Calculated properties

Within SOGGA, a neutral W vacancy (VW) (site 1 of 5) in W5MoIr5Cu in Pm, No. 6 (24-atom cell, from the pure elements) (remark: doubtful: it includes the strain energy of another functional's geometry) is found to have a defect formation enthalpy ΔHf of 3.8 eV.
Within r²SCAN+rVV10, neutral antisite Te on the Se sublattice (TeSe) (site 2 of 2) in Pt3TeSSe4 in P3, No. 143 (27-atom cell, from the pure elements) is found to have a defect formation enthalpy ΔHf of 0.1 eV.
Within optPBE-vdW, a neutral native P interstitial (P(i)) in Ga4Al4P5As3 in Pmm2, No. 25 (32-atom cell, from the pure elements) (remark: doubtful: it includes the strain energy of another functional's geometry) is found to have a defect formation enthalpy ΔHf of 3.5 eV.
Within r²SCAN-L, a neutral Sb interstitial in Ge2BiSb3Te8 in Cm (42-atom cell, from the pure elements) (remark: doubtful: it includes the strain energy of another functional's geometry) is found to have a defect formation enthalpy ΔHf of 2.6 eV.
Within PBEsol, neutral antisite Co on the Si sublattice (CoSi) (site 1 of 3) in Co6Hf2ZrSi6 in C2/m, No. 12 (30-atom cell, from the pure elements) is found to have a defect formation enthalpy ΔHf of 2.1 eV.
Within HSE06+D3(BJ), a neutral Te vacancy (VTe) (site 4 of 9) in Bi2InSb3Te9 in P3m1, No. 156 (45-atom cell, from the pure elements) (remark: doubtful: it includes the strain energy of another functional's geometry) is found to have a defect formation enthalpy ΔHf of 2.3 eV.
Within HSE06, a neutral Hf-on-Nb antisite in Hf5NbN6 in R32 (48-atom cell, from the pure elements) (remark: doubtful: it includes the strain energy of another functional's geometry) is found to have a defect formation enthalpy ΔHf of -1.1 eV.
A neutral Ga-on-Y antisite in Y2Ga3Al3 in Pmmm (32-atom cell, from the pure elements) was studied in PBEsol, where its defect formation enthalpy ΔHf equals 2.9 eV.
Neutral antisite Sr on the In sublattice (SrIn) in SrPd4In in F-43m, No. 216 (24-atom cell, from the pure elements) was studied in r²SCAN+rVV10, where its defect formation enthalpy ΔHf equals -0.7 eV.
Within r²SCAN+SOC, a neutral Zn vacancy (site 5 of 6) in Zn6S4SeTe in Cm (36-atom cell, from the pure elements) (remark: doubtful: it includes the strain energy of another functional's geometry) is found to have a defect formation enthalpy ΔHf of 3.6 eV.
Neutral antisite Y on the In sublattice (YIn) (site 2 of 2) in LaYIn6 in P-6m2, No. 187 (24-atom cell, from the pure elements) was studied in LAK (remark: doubtful: it includes the strain energy of another functional's geometry), where its defect formation enthalpy ΔHf equals 0.2 eV.
Within r2SCAN, a neutral vanadium vacancy (Vac(V)) (site 3 of 7) in V15Co in Cmmm, No. 65 (32-atom cell, Co-rich) is found to have a defect formation enthalpy ΔHf of 2.2 eV.
Neutral antisite Sb on the Al sublattice (SbAl) (next to 3 As and 1 Sb) in GaAlAsSb in R3m, No. 160 (32-atom cell, from the pure elements) was studied in HSE06 (remark: doubtful: it includes the strain energy of another functional's geometry), where its defect formation enthalpy ΔHf equals 2.5 eV.
A neutral Se vacancy (next to 3 Cu and 1 Si) in Cu2SiSe3 in Imm2 (30-atom cell, from the pure elements) was studied in r²SCAN+SOC (remark: doubtful: it includes the strain energy of another functional's geometry), where its defect formation enthalpy ΔHf equals 2.2 eV.
A neutral Al-on-Pt antisite in LaPtPdAl2 in P4/nmm (30-atom cell, from the pure elements) was studied in TM (remark: doubtful: it includes the strain energy of another functional's geometry), where its defect formation enthalpy ΔHf equals 1.5 eV.
A neutral native Te interstitial (Te(i)) in Y5Ni2Te in Fmmm, No. 69 (32-atom cell, from the pure elements) was studied in PBEsol (remark: doubtful: it relaxed to a cell whose proportions differ from the given one's by over 8%), where its defect formation enthalpy ΔHf equals -0.6 eV.
Within PBEsol, a neutral Mn vacancy in LaMn2Al2C in P4/mmm (24-atom cell, from the pure elements) (remark: doubtful: the cell isn't fully relaxed) is found to have a defect formation enthalpy ΔHf of 2.3 eV.
Within r²SCAN-L, a neutral K interstitial in trigonal BaSi2 in P-3m1 (54-atom cell, Si-rich) (remark: doubtful: it includes the strain energy of another functional's geometry) is found to have a defect formation enthalpy ΔHf of 3.5 eV.
A neutral La vacancy in LaScNiP2 in P63mc (30-atom cell, from the pure elements) was studied in HSE06 (remark: doubtful: it includes the strain energy of another functional's geometry), where its defect formation enthalpy ΔHf equals 6.1 eV.
Within r2SCAN, a neutral O vacancy (VO) in K2Sc2As2O in I4/mmm, No. 139 (35-atom cell, from the pure elements) is found to have a defect formation enthalpy ΔHf of 6.7 eV.
A neutral native Ag interstitial (Ag(i)) in Au3Ag in Cmmm, No. 65 (32-atom cell, Au-rich) was studied in PBEsol, where its defect formation enthalpy ΔHf equals 4.2 eV.
A neutral O vacancy (VO) (site 1 of 4) in Pb2HfTiO6 in Cm, No. 8 (30-atom cell, from the pure elements) was studied in r2SCAN, where its defect formation enthalpy ΔHf equals 5.0 eV.
A neutral Si vacancy (VSi) in PtGaSi in P4/nmm, No. 129 (24-atom cell, from the pure elements) was studied in PBEsol, where its defect formation enthalpy ΔHf equals 1.4 eV.
Within r2SCAN, a neutral Al vacancy (VAl) (site 3 of 5) in Ca2AgAl7 in P4mm, No. 99 (40-atom cell, from the pure elements) is found to have a defect formation enthalpy ΔHf of 1.1 eV.
Neutral antisite Sb on the As sublattice (SbAs) (site 1 of 2) in Ga4PAs2Sb in Pm, No. 6 (32-atom cell, from the pure elements) was studied in optPBE-vdW (remark: doubtful: it includes the strain energy of another functional's geometry), where its defect formation enthalpy ΔHf equals 0.8 eV.
Within WC, a neutral Ga vacancy (VGa) in GaAlSe3 in R3c, No. 161 (30-atom cell, from the pure elements) (remark: doubtful: it includes the strain energy of another functional's geometry) is found to have a defect formation enthalpy ΔHf of 3.2 eV.
Within LDA, a neutral Se vacancy (VSe) (site 7 of 7) in In5Ga3TeSe7 in P3m1, No. 156 (48-atom cell, from the pure elements) (remark: doubtful: it includes the strain energy of another functional's geometry) is found to have a defect formation enthalpy ΔHf of 3.3 eV.
A neutral Fe vacancy (VFe) in GdFeSi in P4/nmm, No. 129 (24-atom cell, from the pure elements) was studied in PBEsol, where its defect formation enthalpy ΔHf equals 1.6 eV.
A neutral Se vacancy (site 3 of 3) in PbCd5S3Se3 in Cm (36-atom cell, from the pure elements) was studied in HSE06, where its defect formation enthalpy ΔHf equals 2.6 eV.
Within r2SCAN, a neutral native Au interstitial (Au(i)) in FrAuSe in Cmcm, No. 63 (24-atom cell, from the pure elements) is found to have a defect formation enthalpy ΔHf of 1.7 eV.
A neutral Co vacancy (VCo) in Heusler Co2MnGa in Fm-3m, No. 225 (32-atom cell, from the pure elements) was studied in r2SCAN (remark: doubtful: it includes the strain energy of another functional's geometry), where its defect formation enthalpy ΔHf equals 1.2 eV.
Within MACE-MPA-0 (machine-learned potential), a neutral Ga vacancy (VGa) (11-fold site) in BaNi4Ga6 in P-6m2, No. 187 (33-atom cell, from the pure elements) is found to have a defect formation enthalpy ΔHf of 2.0 eV.